Calculations on the reaction O-H* + (O)2SiCl2* → (O)3SiCl* + HCl (later ligand exchange; following O-H* + SiCl4 → O-SiCl3* + HCl and then O-H* + O-SiCl3* → (O)2SiCl2* + HCl; the grafted Si is bonded to two O of the surface) on OH-terminated amorphous SiO2 (4.1 OH/nm²) (1.45 nm² surface cell) with RPBE//r2SCAN+rVV10 (remark: r2SCAN+rVV10 missed its lab check on barriers; a higher saddle may lie on the way; may be largely strain; one patch of a glass that a learned potential made) yield an Ea of 2.22 eV and an Ea,rev (from adsorbed products) of 1.18 eV.
With HSE06-D3(BJ)//r2SCAN+rVV10 with a ωB97M-V cluster correction, we obtain for the reaction Si2H6(g) → SiH3* + SiH3* (dissociative adsorption) at the two atoms of one dimer (bare Ge and bare Ge) on otherwise H-covered Ge(001)-2×1 (2.56 nm² cell) (remark: r2SCAN+rVV10 missed its lab check on barriers) a barrier height referenced to the adsorbed state of 0.34 eV, a TS energy vs. separated reactants of -0.20 eV, an Ea,rev of 2.08 eV and an overall energy barrier (largest rise from any state to a later one) of 0.34 eV.
Calculations on the reaction H2 → H* + H* on W(110) surface covered by half a monolayer of oxygen on triply coordinated sites in a (2×1) pattern (1.13 nm² supercell) with RPBE//r2SCAN+rVV10 (remark: r2SCAN+rVV10 missed its lab check on barriers; the saddle may be that of another motion) yield a surface reaction barrier starting from the adsorbed state of 0.23 eV and an apparent activation energy relative to the separated reactants of 0.25 eV.
With r2SCAN+rVV10, we obtain for the reaction SiH2Cl2(g) → SiH2Cl* + Cl* (dissociative adsorption) at neighbouring atoms of two dimers in one row (bare Si and bare Si) on H/Si(001)-(2×1), H-covered everywhere but the reaction site (2.36 nm² surface cell) (remark: this method missed its lab check on barriers) a barrier height referenced to the adsorbed state of 0.35 eV, a TS energy vs. separated reactants of -0.02 eV, an Ea,rev of 2.50 eV and an overall energy barrier (largest rise from any state to a later one) of 0.35 eV.
Calculations on the reaction SiH2* → SiH* + H* (decomposition of an adsorbed fragment; the group's H moves to a surface Si atom that is two bonds from its site) bridging the two atoms of one dimer (Ge and Ge) on otherwise clean silicon (001)-(2×1) surface (2.36 nm² surface cell) with HSE06-D3(BJ)//r2SCAN+rVV10 (remark: r2SCAN+rVV10 missed its lab check on barriers; the path was followed in a higher electronic state) yield an Ea of 1.10 eV and an Ea,rev of 1.07 eV.
Calculations on the reaction N-H* + Si2Cl6 → N-Si(SiCl3)Cl2* + HCl on amorphous Si3N4 with 4.3 NH2 and 4.3 NH per nm² (1.16 nm² cell) with rev-vdW-DF2//r2SCAN+rVV10 (remark: r2SCAN+rVV10 missed its lab check on barriers; includes a surface proton's move; its edge-sharing tetrahedra may be unusually reactive; one patch of a glass that a learned potential made; the slab has a lower form) yield a surface reaction barrier starting from the adsorbed state of 0.70 eV.
With HSE06-D3(BJ)//r2SCAN+rVV10, we obtain for the reaction BuSH → SBu* + H* (by S-H scission; BuSH = butanethiol) on a-InGaZnO4 with a surface OH coverage of 6.9 per nm² (1.16 nm² supercell) (remark: r2SCAN+rVV10 missed its lab check on barriers; a lower path may exist; one patch of a glass that a learned potential made; the slab has a lower form) a surface reaction barrier starting from the adsorbed state of 0.56 eV and an apparent activation energy relative to the separated reactants of -0.42 eV.
With rev-vdW-DF2//r2SCAN+rVV10, we obtain for the reaction O-H* + O-Si(OEt)3* → (O)2Si(OEt)2* + EtOH (later ligand exchange; following O-H* + Si(OEt)4 → O-Si(OEt)3* + EtOH; the grafted Si is bonded to one O of the surface) on α-phase Al2O3(0001) surface after hydroxylation, with an areal density of bridging OH of 15.3 nm⁻² (1.37 nm² surface cell) (remark: r2SCAN+rVV10 missed its lab check on barriers) an Ea of 1.11 eV and an Ea,rev (from adsorbed products) of 0.78 eV.
With r2SCAN+rVV10, we obtain for the reaction O2 → O* + O* (dissociative adsorption) on adsorbate-free Ru(0001) (1.01 nm² surface cell) (remark: this method missed its lab check on barriers; no saddle was found) an activation barrier relative to the start of the reaction pathway of 0.00 eV.
Calculations on the etch step *PtF + *F → PtF2(g) (the Pt is an adatom, and takes F from the terrace) on (111) surface of platinum carrying 0.9 F per nm² on the terrace (1.07 nm² surface cell) with RPBE//r2SCAN+rVV10 (remark: not checked against measurements; its electronic state is in doubt) yield an Ea of 0.19 eV.
With RPBE//r2SCAN+rVV10, we obtain for the reaction C2H3O2* → C2H3O* + O* at a full inhibitor layer of acetic acid (bound by AcOH → C2H3O2* + ½ H2; 6.8 per nm²) on clean cobalt (0001) surface (1.47 nm² supercell) (remark: r2SCAN+rVV10 missed its lab check on layers' densities and losses; other bonds change too) an Ea of 1.52 eV.
Calculations on the reaction O-H* + AlCl3 → O-AlCl2* + HCl (first ligand exchange) on OH-terminated amorphous HfO2 (6.7 OH/nm²) (1.19 nm² surface cell) with r2SCAN+rVV10 (remark: this method missed its lab check on barriers; a higher saddle may lie on the way; a more strongly bound state lies off this path; one patch of a glass that a learned potential made) yield a barrier height referenced to the adsorbed state of 0.90 eV and an effective energy barrier including the desorption step (largest climb from any state to any later state) of 1.11 eV.